Computed values

We ran r²SCAN on ullmannite-type BiIrSe and found that its G is 76 GPa and its E is 191 GPa.
When the (20-21) surface of IrBe [P-6m2] is calculated with r²SCAN, the E_surf is 2.78 J m-2.
We ran r²SCAN on a (112) slab of Sr2CaGa8 [Immm] and found that its E_surf is 0.89 J m-2.
We ran RPBE against the same mixture relaxed again on AlHf7N8 [P3m1] (compare: mixture) and found that its RPBE formation energy with respect to the mixture of competing phases is 100 meV atom⁻¹.
We ran r2SCAN, harmonic on KCuS2 [Cmcm] (element: Cu) and found that its lowest zone-center optical phonon frequency from r2SCAN (imaginary modes shown as negative) is 22 cm^-1, its r2SCAN maximum zone-center phonon frequency without the nonanalytic correction is 403 cm^-1, its DFT (r2SCAN) frequency of the lowest-lying period-doubling lattice mode (imaginary taken as negative) is 19 cm^-1, its max. imag. phonon freq. (r2SCAN, listed as negative, 0 if none) is 0 cm^-1, its upper limit of the r2SCAN phonon spectrum is 411 cm^-1 and its mode-averaged phonon frequency ω_avg from the r2SCAN meta-GGA is 187 cm^-1.
When MgHg2CdSe4 [I-42m] is calculated with r2SCAN+rVV10, the aa component of the lattice thermal conductivity tensor at 300 K (BTE with r2SCAN force constants) is 0.72 W/(m·K), the lattice thermal cond. κ_latt ∥ b (T = 300 K, r2SCAN, Boltzmann eq.) is 0.72 W/(m·K), the lattice thermal conductivity κL in the c direction at 300 K from the phonon BTE with the r2SCAN functional is 0.38 W/(m·K), the cutoff MFP giving half of the total lattice thermal conductivity at 300 K by the BTE with the r2SCAN meta-GGA is 5.5 nm, the isotropic average of the lattice thermal conductivity tensor at 300 K without isotopic disorder (phonon Boltzmann equation, r2SCAN meta-GGA) is 0.61 W/(m·K) and the τ_4ph⁻¹/τ_tot⁻¹ for heat-carrying modes (r2SCAN-BTE, T = 300 K) is 40.5 %.
When BaCu14O8 [P3121] (temperature: 300) is calculated with Boltzmann equation in r2SCAN+U, the mean phonon thermal conductivity κph at 300 K calculated using r2SCAN with a Hubbard U correction is 0.64 W/(m·K), the smallest principal value of the lattice thermal conductivity tensor at 300 K from the Boltzmann transport equation with r²SCAN+U is 0.56 W/(m·K), the ratio of maximum to minimum directional lattice thermal conductivity at 300 K from the Boltzmann transport equation with r2SCAN+U is 1.43, the mean phonon Γ/ω at 300 K (r2SCAN+U BTE) is 5.76 % and the κC/(κP + κC) at T = 300 K (r2SCAN+U phonon BTE) is 68.43 %.
When Sc3P2Te [P-3m1] (spin-orbit: if heavy) is calculated with the Boltzmann equation for a metal (on r2SCAN's electron-phonon coupling, with PBEsol's spin-orbit correction), the phonon-limited electrical resistivity at 300 K is 17.78 μΩ·cm, the r2SCAN electron-phonon resistivity at 300 K in the lowest-resistivity direction, including any SOC correction is 12.88 μΩ·cm, the ρ_max/ρ_min over directions (r2SCAN, SOC-corrected where applicable) is 5.78, the electron MFP at 300 K (r²SCAN, incl. SOC correction if any) is 15.1 nm, the Drude relaxation time at 300 K (r2SCAN, with any spin-orbit correction) is 25.5 fs and the r2SCAN square-wire resistivity ρ (w = 8 nm, T = 300 K, any SOC correction included) is 32.3 μΩ·cm.